First-principles data

crystal; space group; system; functional; result
Bi1 O2 Tb2(100) slab; I4/mmm; 5.8 Å slab; GGA-PBEsol; "mean distance to the nearest neighbour 2.342 Å; distance between the film's outermost nuclei 3.968 Å; shortest distance between two atoms 2.117 Å"
As2 Ca2 Pt1; -; film, in (001) orientation,, ~10 Å thick, indexed on the ordered crystal's axes, outermost As replaced by P; GGA-PBEsol; "mean distance to the nearest neighbour 2.613 Å; height between the outermost atoms 7.402 Å; distance from a replaced site to the nearest atom of the rest of the film 2.373 Å"